Calculated properties

strontium lutetium oxide [Cmcm, #63] by DFT (PBE) → mass density 8.24 g cm⁻³, energy relative to the most stable decomposition products 27 meV per atom, cohesive energy 6.48 eV per atom